InGa3As3Sb (Cm), (010) surface, 6.2 Å film
functional: PET-OMAD-S (machine-learned potential)
surface energy γ: 0.55 J/m²